Computed values

| Compound | Space group | System | Theory | Remark | Isotropic ²⁷Al hyperfine coupling a [MHz] | Axial ²⁷Al hyperfine coupling b (A∥ = a + 2b) [MHz] |
|---|---|---|---|---|---|---|
| wurtzite AlN | P63mc | Zn on Al's site next to Zr on Al's site, charge -1, spin 1/2, about Cs symmetry, nucleus: Al with 4 N at 1.84 to 1.90 Å, 3.26 Å from the atom with the most spin, mean of 2 alike | DD-PBE0 on HSE06 geometries | the isotropic part lacks core polarization | 14.1 | 1.17 |
| alpha-aluminum oxide | R3̄c, No. 167 | substitutional Rh impurity at the Al site, charge -2, spin 1, about C3 symmetry, nucleus: Al with 6 O at 1.81 to 2.08 Å, 2.75 Å from the atom with the most spin, mean of 3 alike | r2SCAN on HSE06 geometries | the isotropic part lacks core polarization | -2.45 | 0.79 |